DFT results

According to HSE06, a 2D slab of GeSeTe (under an in-plane biaxial strain of -0.5%) has a D(E) averaged from about 0.2 eV below to about 0.2 eV above EF of 0.324 states/eV per atom, a strain energy per atom of 1.470 meV atom⁻¹ and a mean in-plane 2D stress (positive = tensile) of -0.512 N/m.
According to BEEF-vdW, Mn5Ni (#38) ([010] axis strained by +3%, remaining dimensions unchanged) has a D(E) averaged from about 0.2 eV below to about 0.2 eV above EF of 1.391 states/eV per atom.